Computed values

Pb2SSe (R-3m, rhombohedral); PET-MAD-S 1.6 (machine-learned potential); ΔE_f: -0.69 eV/atom
Mg3NF3 (Pm-3m, cubic); PET-MAD-S 1.6 (machine-learned potential); ΔE_f: -2.83 eV/atom
TiSiO4 (P-6m2); DFT (PBE); ΔE_f: -2.92 eV/atom
TiNbC2 (P4/mmm, tetragonal); MACE-MPA-0 (machine-learned potential); ΔE_f: -0.74 eV/atom
BaNi4Cu5Ge4 (I4/mcm); DFT (PBE); ΔE_f: -0.20 eV/atom
AlB2N2P (P-6m2, hexagonal); PBE+D3(BJ) (remark: doubtful); ΔE_f: -0.14 eV/atom
NaGdTe2 (Fd-3m, cubic); PBE+U; ΔE_f: -1.52 eV/atom
GeSiCSn (R3m, rhombohedral); PBE+rVV10L (remark: doubtful: it includes the strain energy of another functional's geometry); ΔE_f: 0.20 eV/atom
YGa3O6 (R3); MACE-MPA-0+D3(BJ) (machine-learned potential); ΔE_f: -2.45 eV/atom
MoReS2Te2 (P3m1, trigonal); LAK (remark: doubtful: it includes the strain energy of another functional's geometry); ΔE_f: -0.21 eV/atom
Pb2TiTaO6 (P4/mmm); SevenNet-0 (machine-learned potential); ΔE_f: -2.24 eV/atom
PbSrZr2O6 (P4mm, tetragonal); DFT (PBE); ΔE_f: -2.85 eV/atom
SnReTe4 (P2/m, monoclinic); WC (remark: doubtful: it includes the strain energy of another functional's geometry); ΔE_f: 0.08 eV/atom
CuInO2 (P3m1, trigonal); DFT (PBEsol); ΔE_f: -0.91 eV/atom
Li16Sb2N8O (R-3, rhombohedral); SevenNet-l3i5 (machine-learned potential); ΔE_f: -0.61 eV/atom
Rb2AuInI6 (Fm-3m, cubic); DFT (PBE); ΔE_f: -0.89 eV/atom
HfPtS2Se2 (C2/m, monoclinic); optB88-vdW (remark: doubtful: it includes the strain energy of another functional's geometry); ΔE_f: -0.95 eV/atom
CsPbClI2 (Pmmm); revTPSS (remark: doubtful: it includes the strain energy of another functional's geometry); ΔE_f: -1.24 eV/atom
CuNiTe2 (R-3m, rhombohedral); vdW-DF; ΔE_f: 0.09 eV/atom
BiMn5Co2O12 (C2/m); PBE+U; ΔE_f: -1.76 eV/atom
MgIn2S4 (Fd-3m, cubic); DFT (PBEsol); ΔE_f: -0.85 eV/atom
In3Ag5O4 (Cmmm, orthorhombic); TPSS (remark: doubtful: it includes the strain energy of another functional's geometry); ΔE_f: -0.44 eV/atom
BiSb3Se6 (R3m, rhombohedral); r²SCAN+rVV10 (remark: doubtful: it includes the strain energy of another functional's geometry); ΔE_f: -0.31 eV/atom
FeMo2 (P-3m1, trigonal), P-3m1 ordered phase, 67% dissimilar pairs; vdW-DF-cx; ΔE_f: 0.15 eV/atom